Formula  Symmetry  Case  Theory  Remark  Result
amorphous SiOCN with 11% H (modelled as Si40O40N18C10H14)  -  reaction Si-N + NH3 → Si-NH2 + H-N of one molecule with one Si-N bond, at one 1.75 Å bond picked for a low transition state and for a low product, with the attacked Si bonded to 2 O and 2 N, and the leaving N to 3 Si at angles of 125° and 126° to the bond  r²SCAN on r²SCAN+rVV10 geometries  the same calculation in r2SCAN+rVV10 missed its lab check on reaction energies; the glass is a bond-switching model  reaction energy relative to the gas-phase molecule and the pristine glass (negative = exothermic) -0.83 eV
the aqueous cleavage of the In-P bond of In(OH)2(H2O)-PH2 (a cluster model of InP) by HF  -  3 further explicit waters, etchant at 1 mol/L, a path on which the metal first binds the new group  r²SCAN-D4/SMD//B3LYP-D4  this method missed its lab check; the change with temperature is unreliable; the metal has fewer neighbors than in many solids, so may react far more easily than its film; the metal may hold too few waters; ωB97M-V's barriers on metals are below measured ones  log10 of the Eyring rate constant per bond (s⁻¹) at 80 °C and 1 M etchant 2.1
4H-silicon carbide  P6₃mc  N interstitial next to a P dopant on a Si site, 4H polytype, charge +1, spin 1/2, on the quasi-cubic site of Si, about C1 symmetry, nucleus: C with 1 P at 1.79 Å and 3 Si at 1.88 to 1.95 Å, 2.7 Å from the atom with the most spin  r²SCAN on HSE06 geometries  -  atomic spin population (Voronoi partitioning) 0.030 electrons
a (001) superlattice of anatase TiO2 and SnO2  -  2 and 2 cation planes in turn, stress-free, space group Pmma  DD-PBE0 on r²SCAN+rVV10 geometries  not checked against measurements  computed VBM–CBM gap 3.84 eV
a-InGaO (In:Ga = 3:1)  -  O atom (bonded to 3 In and 1 Ga; 3.65 Å from the defect) at interstitial H (charge +1; as a hydroxyl; nearest metals Ga at 2.5 Å, In at 2.7 Å, Ga at 2.9 Å, Ga at 3.2 Å and In at 3.2 Å)  DFT (r2SCAN)  not checked against measurements; a learned potential made the glass; without the cell's charged background, about 0.2 eV higher per unit of positive charge; with the core hole its sign may differ  ΔEB(O 1s, initial state) with respect to the pristine-film O average 0.71 eV; initial-state O 1s core-level binding energy shift relative to the same atom in the defect-free structure 0.06 eV
amorphous phase of In-Ga-Zn-O with 2:1:2 cation stoichiometry  -  In atom (bonded to 6 O at 2.08 to 2.34 Å), non-defective cell, melt-quench realization 2  r²SCAN with semicore states  such values missed their lab check, which had only other elements; a learned potential made the glass  ¹¹⁵In NQCC (C_Q) 228 MHz
magnesium oxide (MgO)  -  Ge dopant on a Mg site, N_defect = 1e20 cm^-3, charge state +2, free-carrier scattering omitted  HSE06 (partly with r²SCAN force constants) + T-matrix and Boltzmann transport  the same calculation in r2SCAN missed its lab check on dopants that give free carriers  lattice thermal conductivity at 300 K with defect scattering from the mass difference only 46.3 W/m-K
the gas-phase ion-pair formation e⁻ + allyl → C2H3⁺ + CH2⁻ + e⁻  -  parent molecule: allyl radical  PBE0-D3(BJ)//ωB97X-D3(BJ)  not checked against measurements  Eth (thermochemical, 0 K) 13.49 eV
amorphous SiO2 with 4.1 OH per nm²  -  surface O atom (bonded to Si, and to Si of the adsorbate; 0.4 Å below the adsorbate-free surface's top heavy atom) beside the adsorbed product of the step O-SiHCl2* + H2O → O-SiHCl(OH)* + HCl (earlier: SiHCl3 binds at O-H and loses Cl as HCl), coverage 0.69 per nm²  r²SCAN ΔSCF on r²SCAN+rVV10 geometries  its lab check passed, but had no case like this; one small patch, and a learned potential made the glass; the surface is metastable, as it has a lower form; the product may have lower forms  O 1s core-electron binding energy (CEBE) from the adsorbate-free substrate's vacuum level on a scale anchored to one measured line 538.29 eV; O 1s BE shift from the substrate signal 0.08 eV; initial-state term of ΔEB(O 1s) relative to the substrate line -0.04 eV; O 1s final-state shift vs. the substrate line 0.12 eV
atomic fluorine adsorbed as a layer on Ni/Si-terminated NiSi(111)  -  simulation cell of 1.16 nm² in the surface plane  r²SCAN+rVV10//rev-vdW-DF2  not checked against measurements  adsorbate formation energy averaged over the layer, 0.9 nm⁻², with the chemical potential set by F₂(g) -4.77 eV; adsorbate formation energy averaged over the layer, 2.6 nm⁻², with the chemical potential set by F₂(g) -4.77 eV; adsorbate formation energy averaged over the layer, 5.2 nm⁻², with the chemical potential set by F₂(g) -4.55 eV; adsorbate formation energy averaged over the layer, 7.8 nm⁻², with the chemical potential set by F₂(g) -4.36 eV; adsorbate formation energy averaged over the layer, 10.4 nm⁻², with the chemical potential set by F₂(g) -4.15 eV
amorphous phase of In-Ga-Zn-O with 3:1:1 cation stoichiometry  -  O atom (bonded to 3 In; 3.05 Å from the defect) at an O vacancy (charge +2; the missing O was bonded to 4 In; nearest metals In at 2.3 Å, In at 2.4 Å, In at 2.5 Å, In at 2.6 Å and In at 3.6 Å)  LAK on r²SCAN geometries  such values missed their lab check; a learned potential made the glass  C_Q(¹⁷O) 4.80 MHz
bixbyite indium oxide  Ia3̄  In monovacancy next to a Zn dopant on an In site, charge -1, spin 1/2, on the In site with 6 O at a mean 2.18 Å and the In site with 6 O at a mean 2.19 Å, about C1 symmetry, nucleus: In with 5 O at 2.09 to 2.20 Å, 3.36 Å from the atom with the most spin  r²SCAN on HSE06 geometries  the isotropic part lacks core polarization  isotropic hyperfine coupling constant a_iso for ¹¹⁵In -34.7 MHz; ¹¹⁵In anisotropic HF coupling A_aniso (A∥ = A_iso + 2A_aniso) 1.31 MHz
Ti(NH₃)Br₃ adsorbed on the N/Ti-terminated TiN(100) surface  -  -  rev-vdW-DF2  -  net QTAIM charge on the adsorbate -0.35 e; ΔΦ upon adsorption (1 adsorbate per 1.07 nm²) 0.50 eV; wavenumber of the stiffest harmonic adsorbate mode 3398 cm⁻¹
bare RuAl (110) substrate  -  surface Al atom (bonded to 6 Ru and 3 Al, and to O of the adsorbate; level with the adsorbate-free surface's top heavy atom) beside adsorbed atomic O, adsorption density 1.00 nm⁻²  PBEsol ΔSCF on r²SCAN+rVV10 geometries  its lab check passed, but had no case like this  Al 2p3/2 BE shift from the substrate signal 0.38 eV
Sn₂Ga₃Ni₅  Cmcm  r²SCAN meta-GGA geometry, axes labelled b, c, a from longest to shortest  HSE06 + Boltzmann transport with a constant mean free path  the same calculation in r2SCAN missed its lab check; so anisotropic that a polycrystal's value can lie far from the mean  ordinary RH at 295 K (H ∥ a, low-field limit, negative if electron-like) 2.35 ×10⁻¹⁰ m³/C; normal Hall coefficient at 295 K (low field along b, negative for n-type conduction) 0.295 ×10⁻¹⁰ m³/C; RH (ordinary, B → 0, B ∥ c, T = 295 K, negative if electron-like) 0.380 ×10⁻¹⁰ m³/C; ordinary RH at 295 K (low-field limit, directional average, negative if electron-like) 1.01 ×10⁻¹⁰ m³/C
bare Co(0001)  -  reaction MoO2Cl2 → MoO2Cl* + Cl* at a full inhibitor layer of acetic acid (bound by AcOH → C2H3O2* + ½ H2; 6.8 per nm²), 1.47 nm² cell  r²SCAN+rVV10  not checked against measurements; the top may be a constrained point on the way into the layer  transition-state energy relative to the separated reactants 0.08 eV